At the HSE06 level, a Si dangling bond (backed by one Ge, one O and one Si) near the interface of HfO2/SiO2 on Si0.5Ge0.5(001) strained to Si (0.4 Å into the Si0.5Ge0.5 from interface 4, the lower (001) face of Si0.5Ge0.5 against SiO2, total charge +1, reaction: Si-H → bare Si + H in a nearby bond) (remark: one path at one site in one model; this method missed its lab check) shows a saddle-point energy vs. neutral passivated site plus a hole at E_V of Si0.5Ge0.5 of 3.00 eV and a final-state energy relative to the neutral passivated site and a hole at the Si0.5Ge0.5 valence-band maximum of 2.12 eV.